DFT results

With r2SCAN meta-GGA, we obtain for Nb (niobium) (Im3̄m) ((112)[1̄1̄1] shear loading, all other σ_ij = 0) a shear modulus (at small strain) of 24.2 GPa.
With r2SCAN meta-GGA, we obtain for Mo (molybdenum) (Im3̄m) ((123)[1̄1̄1] shear loading, all other σ_ij = 0) a shear modulus (at small strain) of 135 GPa.
With r2SCAN meta-GGA, we obtain for Ga₂O₃ (gallium(III) oxide) (C2/m) (monoclinic β-gallia structure with a > c > b and β = 104°, sheared along [001] on (100), all other stresses zero) a shear modulus (at small strain) of 85 GPa.
Calculations on SiC (P63mc) (4H polytype, in shear on (11-22) along [-1-123], other stresses relaxed) with r2SCAN meta-GGA yield a shear modulus (at small strain) of 191 GPa.
Calculations on Ir (iridium) (Fm3̄m) ((111)[11̄0] shear loading, all other σ_ij = 0) with r2SCAN meta-GGA yield a shear modulus (at small strain) of 214 GPa.
Calculations on GaN (gallium nitride) (P6₃mc) (wurtzite, (112̄2)[1̄1̄23] shear, all other stress components relaxed) with r2SCAN meta-GGA yield a shear modulus (at small strain) of 128 GPa.
With r2SCAN meta-GGA, we obtain for AlN (aluminum nitride) (P6₃mc) (wurtzite, (0001)[21̄1̄0] shear, all other stress components relaxed) a shear modulus (at small strain) of 124 GPa.
Calculations on Pt (platinum) (Fm3̄m) ((111)[11̄0] shear loading, all other σ_ij = 0) with r2SCAN meta-GGA (remark: a lower, probably false magnetic state was set aside) yield a shear modulus (at small strain) of 46 GPa.
Calculations on MoSi₂ (molybdenum disilicide) (I4/mmm) (C11b structure, (001)[110] shear, all other stress components relaxed) with r2SCAN meta-GGA yield a shear modulus (at small strain) of 213 GPa.